Within DFT (PBE), In2Ni (space group I4/mcm) (remark: doubtful) is found to have a density of states within about 0.2 eV of the Fermi energy of 0.462 states/eV per atom.
Within PBE+SOC, AlCu (space group P63/mmc) is found to have a density of states within about 0.2 eV of the Fermi energy of 0.261 states/eV per atom and an average band velocity magnitude at EF of 7.673 10⁵ m/s.